{"formula": "amorphous In-Ga oxide (In:Ga = 1:5)", "case": "O atom (neighbours Ga at 1.83 Å (which has 3 O), Ga at 1.91 Å (5 O), Ga at 1.93 Å (5 O); 2.63 Å from the defect) at an O vacancy (charge +1; the missing O was bonded to 4 Ga; nearest metals Ga at 1.9 Å, Ga at 2.2 Å, Ga at 2.3 Å, Ga at 2.4 Å and Ga at 3.5 Å)", "xc": "HSE06 on r²SCAN geometries", "remark": "not checked against measurements; a learned potential made the glass; it may ionize in a larger cell; this form is never the stable one in HSE06", "isotropic ¹⁷O hyperfine constant a_iso [MHz]": -81.0, "¹⁷O hyperfine principal value (smallest in magnitude) [MHz]": -71.0, "intermediate-magnitude ¹⁷O A-tensor principal component [MHz]": -72.0, "largest-magnitude principal value of the ¹⁷O hyperfine tensor [MHz]": -101}
{"formula": "fcc Rh(111) / 6 atomic planes of Ta-terminated anti-CdI2-type Ta2N(0001) / fcc Rh(111) junction", "case": "listed from the bottom up, matched at 4:3:4 surface cells, strained by up to 0.6%, each crystal's close-packed rows turned from the last one's by 30° then 30°, the two leads aligned", "xc": "r²SCAN", "remark": "this method missed its lab check; an idealized interface; it has moments that may be an artifact", "thermodynamic work of adhesion, upper rhodium on Ta₂N [J/m^2]": 5.75}
{"formula": "CaPdCd2", "sg": "Pnma", "case": "r2SCAN structure, axes c < a < b", "xc": "LAK + Boltzmann transport with a constant mean free path", "remark": "the same calculation in r2SCAN missed its lab check; the mean Hall coefficient's sign depends on the scattering that is assumed", "ordinary R_H at 295 K (H ∥ a, low-field limit, negative if electron-like) [×10⁻¹⁰ m³/C]": -0.086, "ordinary low-field Hall coefficient R_H for B ∥ b at 295 K (negative for electrons) [×10⁻¹⁰ m³/C]": 0.191, "normal Hall coefficient at 295 K in a weak magnetic field parallel to c (negative for n-type conduction) [×10⁻¹⁰ m³/C]": 3.58, "low-field ordinary Hall constant at 295 K, averaged over field directions (positive if hole-like) [×10⁻¹⁰ m³/C]": 1.23}
{"formula": "Ru(0001) (clean surface)", "case": "reaction HfCp2Cl2 → Hf(C5H5)2Cl* + Cl* (HfCp2Cl2 = dichlorobis(cyclopentadienyl)hafnium) at a full inhibitor layer of bis(dimethylamino)dimethylsilane (bound by SiMe2(NMe2)2 → SiC6H17N2* + ½ H2; 1.9 per nm²), 1.57 nm² cell, gas at 10 Pa", "xc": "transition-state theory on r²SCAN+rVV10", "remark": "not checked against measurements; an unconfirmed saddle; its electronic state is in doubt; the inhibitors move aside, over an unknown barrier; with estimated vibrations", "log10(ν / s⁻¹) of the reaction out of the adsorbed state at 250 °C": 11.6, "log10 of the rate constant from the adsorbed state in s⁻¹ at 250 °C": 2.7}
{"formula": "amorphous In-Ga-Zn oxide (In:Ga:Zn = 1:3:2)", "case": "Ga atom (bonded to 3 O; to 4 O without the defect; 2.42 Å from the defect) at an O vacancy holding one H (charge +1; as H on metal; the missing O was bonded to 2 Ga and 1 Zn; nearest metals Ga at 1.9 Å, Zn at 1.9 Å, Ga at 2.4 Å, Ga at 3.7 Å and Zn at 3.9 Å)", "xc": "HSE06 on r²SCAN geometries", "remark": "such values missed their lab check; a learned potential made the glass", "⁷¹Ga quadrupole coupling C_Q (eQV_zz/h) [MHz]": 62.4}
{"formula": "wurtzite GaN", "sg": "P63mc", "case": "Mn on Ga's site, charge +2, spin 1, about C3v symmetry, nucleus: Ga with 4 N at 1.92 to 2.05 Å, 3.21 Å from the atom with the most spin, mean of 9 alike", "xc": "HSE06", "remark": "the isotropic part lacks core polarization", "isotropic hyperfine parameter a(⁶⁹Ga) [MHz]": 26.2, "Ga-69 dipolar hyperfine constant A_dip (A∥ = A_iso + 2A_dip) [MHz]": 1.77}
{"formula": "single Pt-for-Al substitution in the terminating Al plane of Al₃Ta(110)", "xc": "rev-vdW-DF2", "height h of Pt above the top atoms of the bare surface [Å]": -0.12, "off-centre displacement of the platinum atom [Å]": 0.12, "nearest-neighbor Pt–Al distance [Å]": 2.50, "nearest-neighbor Pt–Ta distance [Å]": 2.84, "QTAIM charge of Pt [e]": -2.29, "maximum displacement of the host atoms [Å]": 0.14}
{"formula": "dissociation of gaseous ZrCl(NH₂)₃⁻ into ZrCl(NH₂)₂ and NH₂⁻", "xc": "ωB97M-V//ωB97X-D3(BJ)", "remark": "not checked against measurements; the ion is at best metastable; a dipole-bound anion wouldn't show in this basis", "dissociation energy at 0 K [eV]": 3.50}
{"formula": "gas-phase ion-pair formation e⁻ + RhCp(NMe3) → Rh(NMe3)⁺ + Cp⁻ + e⁻", "xc": "ωB97M-V//ωB97X-D3(BJ)", "remark": "not checked against measurements; a ground state's spin is unsure", "thermodynamic energy threshold E_thr at 0 K [eV]": 7.23}
{"formula": "CNH₂ adsorbed on the Si/Ti termination of Ti₅Si₃(0001)", "xc": "RPBE//rev-vdW-DF2", "remark": "the same calculation in rev-vdW-DF2 missed its lab check; its magnetic state may differ from rev-vdW-DF2's; the program warned about an electronic state", "formation energy taking CH₄(g), NH₃(g) and H₂(g) as reference states [eV]": 1.10}
{"formula": "amorphous indium gallium zinc oxide with an atomic ratio of In:Ga:Zn = 1:1:4", "case": "Zn atom (bonded to 4 O at 1.84 to 2.02 Å), defect-free, quenched sample 3", "xc": "r²SCAN", "remark": "such values missed their lab check; a learned potential made the glass", "C_Q (e²qQ/h) of ⁶⁷Zn [MHz]": 25.2, "quadrupolar asymmetry parameter η_Q": 0.83}
{"formula": "CrCp2 adsorbed on bare Cu(111)", "case": "coverage 1.14 per nm², intact", "xc": "r²SCAN+rVV10", "energy cost of deforming the surface to its adsorbed geometry [eV]": 0.00, "E(adsorbate in adsorbed geometry) − E(relaxed free adsorbate) [eV]": 0.04, "interaction energy between the deformed adsorbate and the deformed surface [eV]": -0.98, "nonlocal dispersion contribution to the adsorption energy [eV]": -0.48}
{"formula": "dissociation of adsorbed CNH into CN* and H* on Si-terminated NiSi₂(111)", "xc": "optB88-vdW//rev-vdW-DF2", "remark": "not checked against measurements", "ΔE_r (each adsorbed species calculated separately) [eV]": -0.42}
{"formula": "vacancy-compensated La-doped Pca2₁ Hf₀.₅Zr₀.₅O₂, La on 6.25% of cation sites and vacancies on 1.56% of O sites", "case": "(111) film at -2% biaxial strain, one quasi-random Hf15Zr15La2O63 cell", "xc": "r²SCAN", "remark": "not checked against measurements", "a lattice parameter [Å]": 5.250, "cell length b [Å]": 5.055, "c-axis lattice constant [Å]": 5.112}
{"formula": "the gas-phase dissociative ionization e⁻ + ScCl3(NHMe2) → ScCl2(NHMe2)⁺ + Cl + 2 e⁻", "xc": "r²SCAN-D4//ωB97X-D3(BJ)", "remark": "not checked against measurements", "thermodynamic energy threshold E_thr at 0 K [eV]": 11.31}
{"formula": "neutral He atom interacting with a neutral Mo atom in vacuum", "case": "lowest electronic state found, spin-unrestricted", "xc": "scalar-relativistic r²SCAN", "net unpaired electron count at an internuclear distance of 1.3 Å": 4, "net unpaired electron count at an internuclear distance of 1.4 Å": 6, "net unpaired electron count at an internuclear distance of 1.5 Å": 6, "net unpaired electron count at an internuclear distance of 1.6 Å": 6, "net unpaired electron count at an internuclear distance of 1.8 Å": 6, "net unpaired electron count at an internuclear distance of 2 Å": 6}
{"formula": "the aqueous cleavage of the Si-O bond of Si(OH)3-OSi(OH)3 (a cluster model of SiO2) by water", "case": "2 further explicit waters, in pure water, associative path", "xc": "LC-ωPBE-D3(BJ)/SMD//B3LYP-D4", "remark": "this method missed its lab check", "ΔG‡ at 25 °C (maximum rise in G from the reactants or any prior minimum) [kJ mol⁻¹]": 89.4, "log10(k_Eyring/s⁻¹) per bond at 25 °C in pure water": -2.9}
{"formula": "the gas-phase dissociative ionization e⁻ + SnEtCl2 → SnEtCl⁺ + Cl + 2 e⁻", "xc": "B2GP-PLYP-D3(BJ)//ωB97X-D3(BJ)", "remark": "not checked against measurements", "thermodynamic energy threshold E_thr at 0 K [eV]": 10.64}
{"formula": "Si(110):H with a single H on every topmost Si atom", "case": "Xe atom (no bond to the surface) of reacted XeF2 (split into Xe (with no bond to the surface) and 2 × F (on Si)), coverage 0.80 per nm²", "xc": "HSE06 ΔSCF on r²SCAN+rVV10 geometries", "remark": "its lab check passed, but had no case like this; other products may be lower", "E_B(Xe 3d5/2) (adsorbate-free surface E_vac = 0, calibrated to one experimental line) [eV]": 675.04}
{"formula": "a 4-atom Cu cluster on bare TiC(100)", "case": "lowest flat-lying form", "xc": "r²SCAN+rVV10", "d_min(Cu-Cu) in the cluster [Å]": 2.38, "shortest adsorbate–C(surface) distance [Å]": 1.91, "overall charge state of the cluster from Bader charge analysis [e]": 0.30, "net Hirshfeld spin moment of the cluster [μ_B]": 0.0, "E_adh, frozen free-cluster reference (positive = bound) [eV]": 7.49}
{"formula": "bare Ir(111) slab", "case": "F atom (bonded to Ir of the surface; one of 2 alike) of the adsorbed product of the step WF5* → WF4* + F* (earlier: WF6 dissociates at its bond to F), coverage 0.98 per nm²", "xc": "RPBE ΔSCF on r²SCAN+rVV10 geometries", "remark": "its lab check passed, but had no case like this; the product may have lower forms", "E_B(F 1s) (E_F = 0, calibrated to one experimental line) [eV]": 681.82}
{"formula": "Si-C bond breaking by aqueous F⁻ etchant on SiC or SiCO (both represented by the Si(CH₂SiH₃)F₂-CH₂SiH₃ cluster)", "case": "3 further explicit waters, etchant at 1 mol/L, associative path", "xc": "ωB97M-V/C-PCM//B3LYP-D4", "remark": "this method missed its lab check", "Gibbs free energy of the reactant complex relative to the separated reactants at 25 °C [kJ mol⁻¹]": 39.1, "relative Gibbs energy of TS1 (Si-F formation, 25 °C, separated reactants taken as zero) [kJ mol⁻¹]": 42.6, "Gibbs free energy change for forming the intermediate adduct from the separated reactants at 25 °C [kJ mol⁻¹]": 15.7, "Gibbs energy of the second transition state relative to the separated reactants (Si-O forms, Si-C breaks and H transfer, 25 °C) [kJ/mol]": 151.0, "ΔG(separated reactants → product complex) at 25 °C [kJ mol⁻¹]": -82.9}
{"formula": "gas-phase reaction ZnCl(NEtMe) → ZnCl + NEtMe", "xc": "r²SCAN-D4//PBE0-D3(BJ)", "remark": "not checked against measurements", "bond dissociation energy at 298 K (as an enthalpy) [kJ mol⁻¹]": 262.6}
{"formula": "non-crystalline Ga-Zn oxide of metal composition Ga:Zn = 1:2", "case": "O atom (neighbours Ga at 1.84 Å (which has 3 O), Zn at 1.92 Å (4 O), Zn at 2.16 Å (4 O); 3.21 Å from the defect) at an O vacancy (charge +1; the missing O was bonded to 1 Ga and 3 Zn; nearest metals Ga at 1.6 Å, Zn at 2.3 Å, Zn at 2.4 Å, Zn at 2.5 Å and Ga at 3.5 Å)", "xc": "r²SCAN", "remark": "a learned potential made the glass; this form is never the stable one in HSE06", "s-like net spin within the atom's PAW radius [electrons]": 0.004, "p-orbital spin population in the atom's PAW sphere [electrons]": 0.062}